Calculations on GaO (gallium monoxide) [P6_3/mmc, No. 194] with hybrid DFT (HSE06) yield a computed VBM–CBM gap of 2.18 eV.
With DD-RSH-CAM with spin-orbit coupling, we obtain for AlInS3 [Cc, No. 9] a computed VBM–CBM gap of 3.76 eV.
Calculations on Sn2BO3Br [P321, No. 150] with r2SCAN+rVV10 yield a computed VBM–CBM gap of 2.71 eV.
Calculations on CsZnPO4 (cesium zinc phosphate) [Pna2_1, No. 33] with hybrid DFT (HSE06) yield a computed VBM–CBM gap of 5.88 eV.